compound & case & method & remark & result \\
\hline
rhodium (111) surface, bare before adsorption, with 4.0 × 10¹⁴ Cl atoms/cm² adsorbed & 0.75 nm² supercell & r²SCAN+rVV10 & r2SCAN+rVV10's magnetism here may be an artefact & initial-state mean Bader charge of the surface rhodium atoms that go on to bond 1 added Cl -0.05 e; mean atoms-in-molecules (AIM) Bader charge after the modification for surface Rh having 1 added Cl in its coordination shell 0.09 e; avg. Rh-Rh back bond length, surface before modification, intact bonds, surface Rh with 1 added Cl 2.668 Å; mean Rh–Rh back-bond length after modification, intact back bonds of surface Rh bonded to 1 added Cl 2.673 Å \\
4H-SiC(11-20) with 3.7 I per nm² adsorbed onto the initially bare surface & 1.07 nm² supercell & r²SCAN+rVV10 & - & initial-state mean Bader charge of the surface silicon atoms that go on to bond 1 added I 2.76 e; mean atoms-in-molecules (AIM) Bader charge after the modification for surface Si having 1 added I in its coordination shell 2.74 e; average backbond length to C before the modification for surface Si bound to 1 of the added I (intact backbonds only) 1.796 Å; mean d(Si–C) of intact back bonds, post-modification, surface Si with 1 added I 1.866 Å \\
Cl/Si(111), coverage 15.6 Cl nm⁻², adsorbed on the clean 2×2 adatom/rest-atom reconstruction & 1.53 nm² supercell & r²SCAN+rVV10 & a rebuilt layer, which a real surface needn't reach & average Bader charge before modification on lifted surface Si bonded to 3 added Cl 0.35 e; mean Bader charge after the modification, lifted surface Si bonded to 3 Cl of the added atoms 2.26 e \\
a rearranged form of bare C54-TiSi2(001), after adsorbing 15.3 S per nm² & 1.57 nm² cell & r²SCAN+rVV10 & a rebuilt layer, which a real surface needn't reach & initial-state mean Bader charge of the surface silicon atoms that go on to bond 1 added S -0.62 e; mean atoms-in-molecules (AIM) Bader charge after the modification for surface Si having 1 added S in its coordination shell -0.17 e; mean length of the intact back bonds to Si, Ti before the modification (surface Si bonded to 1 S of the added atoms) 2.640 Å; mean length of the intact back bonds to Si, Ti after the modification (surface Si bonded to 1 S of the added atoms) 2.624 Å \\
fluorinated TiO2(anatase)(001), 4.7 nm⁻² terminal F, loaded with 4.7 nm⁻² HF & 1.28 nm² supercell & r²SCAN+rVV10 & a rebuilt layer, which a real surface needn't reach & average Bader charge before modification on lifted surface O bonded to 3 added H -1.08 e; mean Bader charge after the modification, lifted surface O bonded to 3 H of the added atoms -1.23 e \\
initially bare Au(100), after adsorbing 23.8 F per nm² & 1.34 nm² cell & r²SCAN+rVV10 & a rebuilt layer, which a real surface needn't reach & initial-state mean Bader charge of the surface gold atoms that go on to bond 1 added F 0.00 e; mean atoms-in-molecules (AIM) Bader charge after the modification for surface Au having 1 added F in its coordination shell 0.30 e; avg. Au-Au back bond length, surface before modification, intact bonds, surface Au with 1 added F 2.894 Å; mean Au–Au back-bond length after modification, intact back bonds of surface Au bonded to 1 added F 2.897 Å \\
initially bare β-Si3N4(10-10) surface at an adsorbed H coverage of 4.5 nm⁻² & 1.32 nm² supercell & r²SCAN+rVV10 & a rebuilt layer, which a real surface needn't reach & initial-state mean Bader charge of the surface nitrogen atoms that go on to bond 1 added H -2.28 e; mean atoms-in-molecules (AIM) Bader charge after the modification for surface N having 1 added H in its coordination shell -2.04 e; average backbond length to Si before the modification for surface N bound to 1 of the added H (intact backbonds only) 1.614 Å; mean d(N–Si) of intact back bonds, post-modification, surface N with 1 added H 1.695 Å \\
initially bare WO3(001) (monoclinic phase) + 5.5 HCl/nm² adsorbed & 1.08 nm² supercell & r²SCAN+rVV10 & - & initial-state mean Bader charge of the surface tungsten atoms that go on to bond 1 added Cl 3.12 e; mean atoms-in-molecules (AIM) Bader charge after the modification for surface W having 1 added Cl in its coordination shell 3.10 e; average backbond length to O before the modification for surface W bound to 1 of the added Cl (intact backbonds only) 1.903 Å; mean d(W–O) of intact back bonds, post-modification, surface W with 1 added Cl 1.893 Å \\
tetragonal SrTiO3(001) in a reconstructed, hydroxylated SrO-terminated form with OH shared between two Sr and lattice OH, after Cl substitution of 5.0 OH nm⁻² & 1.21 nm² supercell & r²SCAN+rVV10 & a rebuilt layer, which a real surface needn't reach & initial-state mean Bader charge of the surface titanium atoms that go on to bond 1 added Cl 2.33 e; mean atoms-in-molecules (AIM) Bader charge after the modification for surface Ti having 1 added Cl in its coordination shell 2.27 e; average backbond length to O before the modification for surface Ti bound to 1 of the added Cl (intact backbonds only) 1.930 Å; mean d(Ti–O) of intact back bonds, post-modification, surface Ti with 1 added Cl 1.913 Å \\
initially bare bixbyite Y2O3(111) after replacing 4.6 O per nm² with S & 1.94 nm² supercell & r²SCAN+rVV10 & a rebuilt layer, which a real surface needn't reach & initial-state mean Bader charge of the surface yttrium atoms that go on to bond 1 added S 2.19 e; mean atoms-in-molecules (AIM) Bader charge after the modification for surface Y having 1 added S in its coordination shell 2.14 e; average backbond length to O before the modification for surface Y bound to 1 of the added S (intact backbonds only) 2.271 Å; mean d(Y–O) of intact back bonds, post-modification, surface Y with 1 added S 2.226 Å \\